First-principles data

CCSD(T)//ωB97X-D3(BJ) run on gas-phase proton-transfer reaction AlF₃ + N₂H₄ → Al(NH₂NH)F₂ + HF finished: 298 K reaction enthalpy = 66.0 kJ/mol
r2SCAN-D4//ωB97X-D3(BJ) run on gas-phase reaction HfCpCl3 + Si(OCH3)(OSiH3)3 → Hf(CH3O)CpCl2 + SiCl(OSiH3)3, second reactant: a molecular model of a methoxy group; surface modeled: silica (remark: not checked against measurements) finished: 298 K reaction enthalpy = 28.5 kJ/mol
ωB97M-V//PBE0-D3(BJ) run on gas-phase reaction Nb(OtBu)5 + NH3 → Nb(NH2)(OtBu)4 + tBuOH (remark: not checked against measurements) finished: ΔH_298K for the reaction = 43.3 kJ/mol, G(products) − G(reactants) at 298 K and 1 bar = 33 kJ/mol, G(products) − G(reactants) at 500 K and 1 bar = 23 kJ/mol, G(products) − G(reactants) at 700 K and 1 bar = 14 kJ/mol
PBE0-D3(BJ) run on gas-phase reaction IrBr3 + H2 → IrHBr2 + HBr (remark: not checked against measurements; a ground state's spin is unsure) finished: ΔH_298K for the reaction = -2.0 kJ/mol, reaction entropy ΔS_r (298 K, 1 bar) = 27 J/(mol K)
RPBE//PBE0-D3(BJ) run on gas-phase reaction AlH2(CH3) → AlH + CH4 (remark: not checked against measurements) finished: ΔH_298K of reaction = 95.3 kJ/mol
ωB97M-V//PBE0-D3(BJ) run on gas-phase reaction Y(dmap)3 + H2O → Y(OH)(dmap)2 + Hdmap, dmap: 1-dimethylamino-2-propoxo (remark: not checked against measurements) finished: ΔH_298K for the reaction = 47.1 kJ/mol, G(products) − G(reactants) at 298 K and 1 bar = 27 kJ/mol, G(products) − G(reactants) at 500 K and 1 bar = 13 kJ/mol, G(products) − G(reactants) at 700 K and 1 bar = -2 kJ/mol
r2SCAN-D4//ωB97X-D3(BJ) run on gas-phase oxygen atom transfer reaction MoOF₄ + CO → MoF₄ + CO₂ (remark: the same calculation in ωB97M-V missed its lab check on transition metals' reaction enthalpies) finished: 298 K reaction enthalpy = 53.2 kJ/mol
r2SCAN+rVV10//PBE0-D3(BJ) run on gas-phase reaction cyclo[CH2CHCHCH2CHCHCHCH] → cyclo[CH2CHCHCHCHCHCHCH] + H finished: ΔH_298K of reaction = 274.4 kJ/mol
r2SCAN-D4//ωB97X-D3(BJ) run on gas-phase silyl group transfer between MoO₂Cl₂ and SiH₄ producing MoO₂(SiH₃)Cl and HCl (remark: not checked against measurements; a species has a lower, rearranged form) finished: 298 K reaction enthalpy = 122.1 kJ/mol
ωB97M-V//PBE0-D3(BJ) run on gas-phase reaction Ni(CH2CHCH2)2 → NiH(CH2CHCH2) + CH2CCH2 (remark: not checked against measurements) finished: ΔH_298K of reaction = 291.3 kJ/mol
optB88-vdW//PBE0-D3(BJ) run on gas-phase reaction Al(CH3O)(CH3)2 → Al(CH3)2 + CH3O (remark: not checked against measurements) finished: ΔH_298K of reaction = 461.9 kJ/mol
r2SCAN-D4//PBE0-D3(BJ) run on gas-phase reaction Rh(C5Me5)(CO)2 + NH3 → Rh(NH2)(CO)2 + C5Me5H (remark: not checked against measurements) finished: ΔH_298K for the reaction = 179.0 kJ/mol
ωB97M(2)//PBE0-D3(BJ) run on gas-phase reaction SnCl3(NHEt) → SnHCl3 + HN=CHMe (remark: not checked against measurements) finished: ΔH_298K for the reaction = 98.0 kJ/mol
CCSD(T)//PBE0-D3(BJ) run on gas-phase reaction TaBr5 + H2S → TaBr4(SH) + HBr (remark: not checked against measurements) finished: ΔH_298K for the reaction = 22.0 kJ/mol
ωB97M-V//ωB97X-D3(BJ) run on gas-phase abstraction reaction of TiF₄ with SiH₃ to give TiF₃ and SiH₃F (remark: this method missed its lab check on transition metals' reaction enthalpies) finished: 298 K reaction enthalpy = -95.1 kJ/mol, Gibbs free energy change for the reaction at 100 °C and 1 bar = -101.1 kJ/mol, Gibbs free energy change for the reaction at 200 °C and 1 bar = -102.3 kJ/mol, Gibbs free energy change for the reaction at 300 °C and 1 bar = -103.3 kJ/mol, Gibbs free energy change for the reaction at 400 °C and 1 bar = -104.2 kJ/mol
ωB97M(2)//PBE0-D3(BJ) run on the gas-phase reaction SiCl2(CH3)2 → C2H6 + SiCl2 (remark: not checked against measurements) finished: ΔH_298K of reaction = 213.7 kJ/mol
PW6B95-D3(BJ)//ωB97X-D3(BJ) run on gas-phase addition Nb((CH3)3CN)(N(CH3)2)3 + H2 → NbH((CH3)3CNH)(N(CH3)2)3 (remark: not checked against measurements) finished: 298 K reaction enthalpy = 35.5 kJ/mol
PW6B95-D3(BJ)//ωB97X-D3(BJ) run on gas-phase reaction MoO2Br2 + Si(NH2)(OSiH3)3 → MoO2(NHSi(OSiH3)3)Br + HBr, second reactant: a molecular model of an amino group on oxide; surface modeled: silicon oxynitride (remark: not checked against measurements) finished: 298 K reaction enthalpy = 22.5 kJ/mol
r2SCAN-D4//PBE0-D3(BJ) run on gas-phase reaction RuO3 → RuO + O2 (remark: not checked against measurements; spin-orbit coupling is treated only roughly) finished: ΔH_298K of reaction = 464.8 kJ/mol
ωB97M(2)//PBE0-D3(BJ) run on gas-phase reaction WCl5 + H2O → WCl4(OH) + HCl (remark: not checked against measurements; spin-orbit coupling is treated only roughly) finished: ΔH_298K for the reaction = -11.8 kJ/mol
optB88-vdW//PBE0-D3(BJ) run on the gas-phase reaction Zn(C2H5)(dmap) → Zn(C2H5)(CH3) + CH3N(CH3)CH2CHO, dmap: 1-dimethylamino-2-propoxide (remark: not checked against measurements) finished: ΔH_298K of reaction = 143.5 kJ/mol
r2SCAN-D4//PBE0-D3(BJ) run on the gas-phase reaction Co(MeCp)2 + H2O → Co(MeCp)(OH) + MeCpH (remark: not checked against measurements; a ground state's spin is unsure) finished: ΔH_298K for the reaction = 136.4 kJ/mol
ωB97M(2)//PBE0-D3(BJ) run on gas-phase reaction Ti(N(CH3)2)2Cl2 → Ti(N(CH3)2)2Cl + Cl (remark: not checked against measurements) finished: ΔH_298K of reaction = 450.1 kJ/mol
PBE0-D3(BJ) run on gas-phase reaction Al(N(CH3)2)2Cp → Al(N(CH3)2)(CH3N)Cp + CH3 (remark: not checked against measurements) finished: ΔH_298K of reaction = 336.0 kJ/mol, reaction entropy ΔS at T = 298 K and p = 1 bar = 184 J/(mol K)
rev-vdW-DF2//PBE0-D3(BJ) run on the gas-phase reaction BHF2 → BF + HF (remark: not checked against measurements) finished: ΔH_298K of reaction = 363.8 kJ/mol
PBE0-D3(BJ)//ωB97X-D3(BJ) run on the gas-phase silylation Pt(CH3)2(cod) + Si2H6 → Pt(SiH3)(CH3)(cod) + SiH3CH3, cod: 1,5-cyclooctadiene (remark: not checked against measurements) finished: 298 K reaction enthalpy = -86.4 kJ/mol
CCSD(T)//PBE0-D3(BJ) run on gas-phase reaction F2 → 2 F (remark: not checked against measurements) finished: ΔH_298K of reaction = 146.7 kJ/mol
RPBE//PBE0-D3(BJ) run on gas-phase reaction SiCl3CH2CHCH2 → CH2CHCH2Cl + SiCl2 (remark: not checked against measurements) finished: ΔH_298K of reaction = 253.0 kJ/mol
PBE0-D3(BJ) run on gas-phase reaction W(CH3)6 → W(CH3)5 + CH3 finished: ΔH_298K of reaction = 146.9 kJ/mol, reaction entropy ΔS at T = 298 K and p = 1 bar = 194 J/(mol K)
PW6B95-D3(BJ)//ωB97X-D3(BJ) run on vapor-phase conversion of Ta(CH₃)₃Cl₂ and AlH₃ into TaH(CH₃)₃Cl and AlH₂Cl by exchange of ligands (remark: not checked against measurements) finished: 298 K reaction enthalpy = 21.0 kJ/mol
ωB97M(2)//PBE0-D3(BJ) run on gas-phase reaction Sc(OtBu)3 + NH3 → Sc(NH2)(OtBu)2 + tBuOH (remark: not checked against measurements) finished: ΔH_298K for the reaction = 79.6 kJ/mol
PW6B95-D3(BJ)//ωB97X-D3(BJ) run on the gas-phase ligand exchange MoO2I2 + Al(CH3)3 → MoO2(CH3)I + Al(CH3)2I (remark: not checked against measurements) finished: 298 K reaction enthalpy = -30.8 kJ/mol